First-principles data

* Cu4W (space group I4/m): HSE06 formation energy 0.5 eV/atom
* Sn2Ru2Ba (space group I4/mmm): r2SCAN+rVV10 formation energy -0.3 eV/atom
* Mg4SSe2Te (space group C2/m): LDA (remark: doubtful: it includes the strain energy of another functional's geometry) formation energy -1.2 eV/atom
* ordered GaP0.125As0.75Sb0.125 (space group R3m): PET-OMat-S (machine-learned potential) formation energy -0.3 eV/atom
* In5P2As3 (space group I-4m2): r2SCAN+D3(BJ) formation energy -0.4 eV/atom
* ordered K0.5Li0.5BO2 (space group I-4): LDA (remark: doubtful: it includes the strain energy of another functional's geometry) formation energy -2.5 eV/atom
* Ga3Au2Ca (space group P6/mmm): r2SCAN+SOC formation energy -0.4 eV/atom
* MoAu3 (space group Pmmn): r2SCAN (remark: doubtful) formation energy 0.3 eV/atom
* CdSnSe2 (space group P-4m2): rVV10+SOC formation energy -0.4 eV/atom
* hexagonal Ni2Si: HSE06 formation energy -0.5 eV/atom; vs experimental value: Ni2Si (Pnma): formation enthalpy = -33.6 kcal/mol (298 K)
* Ru2PtNi (space group P4mm): LDA (remark: doubtful: it includes the strain energy of another functional's geometry) formation energy 0.0 eV/atom
* VTi3CN3 (space group Pmm2): TM (remark: doubtful: it includes the strain energy of another functional's geometry) formation energy -1.5 eV/atom
* Ag2PdY3 (space group P-3m1): PET-OMAD-S (machine-learned potential) formation energy -0.5 eV/atom
* CsAuCdTe2 (space group Cmme): r2SCAN+rVV10 formation energy -0.7 eV/atom
* Ca2BaBr6 (space group P-31m): LDA (remark: doubtful: it includes the strain energy of another functional's geometry) formation energy -2.4 eV/atom
* Ag4Mg2EuSr5 (space group I4/mmm): HSE06 formation energy -0.2 eV/atom
* ordered BaS0.25Se0.75 (space group P4/mmm): LDA formation energy -2.1 eV/atom
* TaFeNiAl (space group F-43m): revTPSS formation energy -0.4 eV/atom
* Nb3C2 (space group R-3c): r2SCAN+SOC formation energy -0.7 eV/atom
* ReZnO3 (space group R-3): GAM formation energy -0.9 eV/atom
* NiPt2CoFe2 (space group P4mm): LDA (remark: doubtful: it includes the strain energy of another functional's geometry) formation energy 0.0 eV/atom
* Pt2LaSrP2 (space group P-3m1): r2SCAN formation energy -1.4 eV/atom
* ordered Cu2ZnSiSe0.5S3.5 (space group Pm): r2SCAN formation energy -0.7 eV/atom
* BaTiAs2 (space group P63/mmc): PET-OMat-S (machine-learned potential) formation energy -0.9 eV/atom